DFT results

formula  symmetry  system  functional  remark  harmonic wavenumber [cm-1]
a-SiO2 with 4.1 surface OH sites per nm²  -  band of the C-C stretch of CH3 bonded to C (mixed with the C-C stretch of CH2 bonded to C and Si; one mode per cell) at the reacting site after the step O-H* + Si(nPr)(OMe)3 → O-Si(nPr)(OMe)2* + MeOH, cell area 1.5 nm²  GGA-PBEsol  such values missed their lab check in r2SCAN+rVV10; one small patch, and a learned potential made the glass; another conformer than in r2SCAN+rVV10; the product may have lower forms  1032
hafnium dioxide  Pca2_1, orthorhombic  C(O)-Si(Hf) pair, charge -2, at a 4-fold site of O, C1 symmetry, local vibrational mode: the 2nd highest of 2  HSE06 at r2SCAN's lattice  its lab check passed, but had no case like this; may lie within the host's longitudinal optical band  815
wurtzite gallium mononitride  P6_3mc, hexagonal  N(Ga), charge +3, Cs symmetry, local vibrational mode: the highest of 6, mainly a stretch of N-N  PBEsol at r2SCAN's lattice  -  1125
amorphous Si3N4 with 4.3 NH2 and 4.3 NH per nm²  -  band of the antisymmetric N-H stretch of hydrogen-bonded NH2 bonded to Si (one mode per cell) at the reacting site after the step N-H* + HfCl4 → N-HfCl3* + HCl, 1.2 nm² cell  GGA-PBEsol  such values missed their lab check in r2SCAN+rVV10; one small patch, and a learned potential made the glass; the product may have lower forms  3481